Simulation summary

gaseous InMe2F, name: fluorodimethylindium by ωB97M-V//ωB97X-D3(BJ) -> energy of the optimised cation relative to the vertically ionised molecule -0.86 eV
low-density a-SiO2, one HCl molecule, at the bottleneck of one simulation cell, within a ring of 9 Si and 9 O, centered 2.44 Å from the nearest atom of the unperturbed glass, shortest contact H···O 1.67 Å by PBE0-D3(BJ) on r2SCAN+rVV10 geometries (remark: not checked against measurements; the glass is a bond-switching model; the top is approximate, as no saddle converged) -> gas permeation barrier, taken as the maximum insertion energy along the easiest path through the glass with respect to the free gas -0.06 eV, migration energy Em (deepest site to the peak of the lowest-barrier path across the glass) 0.35 eV
a-In–Ga–Zn–O with cation ratio In:Ga:Zn = 1:3:6, Ga atom (bonded to 4 O; 3.85 Å from the defect) at an O vacancy (charge +2; the missing O was bonded to 1 Ga and 3 Zn; nearest metals Zn at 2.2 Å, Ga at 2.5 Å, Zn at 2.6 Å, Zn at 2.7 Å and Zn at 3.4 Å) by DFT-r2SCAN (remark: such values missed their lab check; a learned potential made the glass) -> C_Q (e²qQ/h) of ⁷¹Ga 11.3 MHz, asymmetry ηQ of the quadrupole coupling tensor 0.14
an O vacancy with added 2 H near the interface of amorphous SiO2 on amorphous InGaZnO4 (model 2), 6.6 Å into the amorphous InGaZnO4 from interface 1 by DFT-HSE06 (remark: one site in one model; shallow levels aren't counted; the passivant doesn't stay bonded at the defect; includes a wider rearrangement of the stack) -> stable defect charge from VBM to CBM of amorphous InGaZnO4 4 e
isolated neutral W–Ir atom pair, lowest state found, head-on (180° c.m. scattering), c.m. energies by scalar-relativistic r2SCAN (remark: not checked against measurements; lacks spin-orbit coupling, which matters here) -> apsis of the collision at 1 eV 1.717 Å, apsis of the collision at 3 eV 1.675 Å, apsis of the collision at 10 eV 1.574 Å, apsis of the collision at 30 eV 1.421 Å, apsis of the collision at 100 eV 1.205 Å
isolated neutral Ti–Ge atom pair, lowest electronic state obtained, classical binary collision, repulsive part of the potential only, titanium on germanium at rest, incident energy in the lab frame by scalar-relativistic r2SCAN (remark: not checked against measurements) -> Sn at 166 eV 294 eV Å², Sn at 498 eV 530 eV Å², Sn at 1659 eV 885 eV Å², Sn at 4977 eV 1350 eV Å²
amorphous In-Ga-Zn oxide (In:Ga:Zn = 2:1:3), Ga atom (neighbours O at 1.89, 1.90, 2.02 and 2.02 Å; H at 1.68 Å; nearest metal Zn at 2.72 Å; 1.68 Å from the defect) at interstitial H (charge -1; as H on metal; nearest metals Ga at 1.7 Å, Zn at 2.0 Å, Zn at 2.4 Å, Zn at 2.8 Å and Zn at 3.2 Å) by HSE06 on r2SCAN geometries (remark: such values missed their lab check; a learned potential made the glass; usually not the lowest form at this charge) -> C_Q (e²qQ/h) of ⁷¹Ga 26.6 MHz, asymmetry ηQ of the quadrupole coupling tensor 0.39
beryllium selenide in F-43m, (111) CTB, rotational twin by PBEsol on r2SCAN geometries -> change in electron potential energy across the fault in the direction of the cation face -0.007 eV